Crystal, Case, Functional, Remark, log10 of an upper bound on the high-pressure rate constant in s⁻¹ at 200 °C, log10 of an upper bound on the high-pressure rate constant in s⁻¹ at 300 °C, log10 of an upper bound on the high-pressure rate constant in s⁻¹ at 400 °C
gas-phase reaction Zr(nPr)(OMe)3 → Zr(OMe)3 + nPr, -, a collision-limit estimate on PBE0-D3(BJ), not checked against measurements, -9.3, -4.1, -0.4
gas-phase reaction HfF4(NCMe) → HfF4 + MeCN, NCMe: acetonitrile, a collision-limit estimate on ωB97M-V//PBE0-D3(BJ), not checked against measurements, 8.4, 9.9, 11.0
gas-phase reaction Ca(iPr-amd)2 → Ca(iPr-amd) + iPr-amd, "iPr-amd: N,N'-diisopropylacetamidinato", a collision-limit estimate on PBE0-D3(BJ), not checked against measurements, -25.2, -17.2, -11.5
gas-phase reaction ScCl3(PH3) → ScCl3 + PH3, -, a collision-limit estimate on CCSD(T)//PBE0-D3(BJ), not checked against measurements, 6.7, 8.5, 9.8
gas-phase reaction AlMe2(OtBu) → AlMe2 + OtBu, -, a collision-limit estimate on ωB97M(2)//PBE0-D3(BJ), not checked against measurements, -35.9, -26.3, -19.5
gas-phase reaction ScF → Sc + F, -, a collision-limit estimate on r2SCAN-D4//PBE0-D3(BJ), not checked against measurements; a ground state's spin is unsure, -54.0, -41.8, -33.2
gas-phase reaction PdCp(allyl) → Pd(allyl) + Cp, -, a collision-limit estimate on PBE0-D3(BJ), not checked against measurements, -13.3, -7.3, -3.2
gas-phase reaction AlMeF2 → AlF2 + Me, -, a collision-limit estimate on r2SCAN-D4//PBE0-D3(BJ), not checked against measurements, -18.3, -11.9, -7.5